Simulation summary

Within r2SCAN, MnCaSe2 (R-3m) is found to have a crystal density of 4.56 g/cc, a ΔE vs. competing phases of 59 meV per atom and a cohesive energy of 4.17 eV/atom. Within r2SCAN+rVV10, Mg4TeSe3 (R3m) is found to have a crystal density of 3.45 g/cc, a ΔE vs. competing phases of 37 meV per atom and a cohesive energy of 3.56 eV/atom.